compound, space group, system, method, remark, isotropic HFCC of niobium-93 [MHz]
monoclinic zirconia, P21/c, "Nb_{Zr}-Si_{Zr} associate, charge 0, spin 1/2, about C1 symmetry, nucleus: Nb with 7 O at 2.00 to 2.51 Å, part of the defect and with the most spin", PBEsol on HSE06 geometries, "transition-metal guests' couplings missed their lab check; much of the isotropic part may be the PAW potential's error; the PAW potential put a test molecule's isotropic part far off; the orbital term is left out, and may be large", -127